DFT results

According to r2SCAN, Ti4Mo2CoNi (I4/mmm) has a formation enthalpy of -0.22 eV per atom. According to PBEsol, HgGa4P4Se (R3m) has a formation enthalpy of -0.34 eV per atom. According to r2SCAN+D3(BJ), Al4Cu3Ru (P4/mmm) has a density of states N(E) averaged over approximately EF ± 0.4 eV of 0.322 states/eV per atom. At the r2SCAN+rVV10 level, Mo substituting for V in NaZr2VF11 (C2/m) (1 in 4) shows a computed energy of the lowest unoccupied state relative to the highest occupied state of 0.421 eV. According to PBEsol, AlGa3Zn3 (R-3) has a density of states N(E) averaged over approximately EF ± 0.4 eV of 0.292 states/eV per atom. At the r2SCAN level, the Au3Mn(100) surface (I4/mmm) (4.0 Å thick film) shows an E_vac − EF of 4.93 eV. According to HSE06, Zn12ZrHfY2 (P-6m2) has a computed energy gap of 0.00 eV. According to PBEsol, the Mo5V4(110) surface (C2/m) (14.9 Å thick film) has an E_vac − EF of 4.07 eV.